Computed values

RPBE on rescaled r²SCAN geometries run on divanadium nitride (V2N) (P-31m), bound F–vacancy pair, with the vacancy on the N site,, lowest-energy N site (remark: not checked against measurements) finished: log10 of the vacancy concentration per host atom required to trap 50% of the F at 100 °C = -16.0, log10 of the vacancy concentration per host atom required to trap 50% of the F at 400 °C = -9.2, log10 of the vacancy concentration per host atom required to trap 50% of the F at 800 °C = -6.0
RPBE on rescaled r²SCAN geometries run on cobalt disilicide (CoSi2) (Fm-3m), bound F–vacancy pair, with the vacancy on the Si site, (remark: not checked against measurements) finished: log10 of the vacancy concentration per host atom required to trap 50% of the F at 100 °C = -14.5, log10 of the vacancy concentration per host atom required to trap 50% of the F at 400 °C = -7.8, log10 of the vacancy concentration per host atom required to trap 50% of the F at 800 °C = -4.7